SevenNet-l3i5 (machine-learned potential) gives In2PdF5 (No. 123) a ΔHf of -1.54 eV atom⁻¹. MACE-MPA-0 (machine-learned potential) gives ZrAl2O5 (No. 63) a ΔHf of -3.24 eV atom⁻¹. DFT (r2SCAN) predicts that MgIrRuFeC (Pmmm) (remark: not the ground state) has a ΔHf of -0.05 eV atom⁻¹. RPA@PBEsol gives Co3RhO (No. 221) (remark: doubtful: it includes the strain energy of another functional's geometry) a ΔHf of -0.07 eV atom⁻¹. DFT (LDA) gives MgCo2Si (Fm-3m) a ΔHf of -0.41 eV atom⁻¹. hybrid DFT (HSE06) gives RuYCa2O6 (No. 12) (remark: not the ground state) a ΔHf of -2.58 eV atom⁻¹. PET-OMat-S (machine-learned potential) gives Ru2EuSiP (No. 107) a ΔHf of -0.89 eV atom⁻¹. PET-OMat-S (machine-learned potential) predicts that Hg4PbMg2Te7 (No. 160) has a ΔHf of -0.36 eV atom⁻¹. DFT (PBEsol) gives Ga3Ag3Y3SrBa2 (No. 44) a ΔHf of -0.26 eV atom⁻¹. PET-OMat-S (machine-learned potential) gives YBaSi4 (No. 191) a ΔHf of -0.44 eV atom⁻¹. DFT (LDA) predicts that Cd2ZrSb (No. 119) (remark: doubtful: it includes the strain energy of another functional's geometry) has a ΔHf of -0.23 eV atom⁻¹. RPA@PBEsol gives Co3Si (No. 221) (remark: doubtful: it includes the strain energy of another functional's geometry) a ΔHf of -0.16 eV atom⁻¹. hybrid DFT (HSE06) gives Mo5Mn (No. 65) (remark: not the ground state) a ΔHf of 0.17 eV atom⁻¹. MACE-MPA-0 (machine-learned potential) gives Sn2Ir (No. 140) a ΔHf of -0.23 eV atom⁻¹. DFT (PBEsol) predicts that CoTa (No. 129) (remark: doubtful: it relaxed to a cell whose proportions differ from the given one's by over 8%) has a ΔHf of -0.11 eV atom⁻¹. vdW-DF3-opt1 predicts that IrYSi3 (No. 107) has a ΔHf of -0.79 eV atom⁻¹.